Calculated properties

formula & case & method & remark & equilibrium charge state with EF = E_VBM of Al0.25Ga0.75N [e] & stable charge state at the CBM of Al0.25Ga0.75N [e] \\
\hline
Ga substituting for Si near the Si3N4/Al0.25Ga0.75N interfaces on both polar faces & 1.7 Å into the a-Si3N4 layer from interface 1 with the (0001) metal face of Al0.25Ga0.75N, bonded to 4 N & TASK & one site in one model; shallow levels aren't counted & 0.00 & -1 \\